clean TiSi2(001) with the C54 structure, reaction C4H10O3P* + H2O → BuPO3H2 + OH* at a full inhibitor layer of butylphosphonic acid (bound by BuPO3H2 → PC4H10O3* + H*; 3.8 per nm²), 1.57 nm² cell, gas at 10 Pa by transition-state theory on optB88-vdW//r2SCAN+rVV10 (remark: r2SCAN+rVV10 missed its lab check on layers' densities and losses; the saddle may be that of another motion; the slab has a lower form) => log10 of the reverse rate constant in s⁻¹ at 250 °C 12.3, log10 of the reaction probability per surface collision at 250 °C -24.5